Q: What does ωB97X-D3(BJ) give for gaseous AlBr3(NCMe)⁺ (doublet, cation of: (acetonitrile)tribromoaluminium)?
A: The highest Hirshfeld spin population on one Br atom is 0.50 and the Hirshfeld spin population on the acetonitrile ligand is 0.00.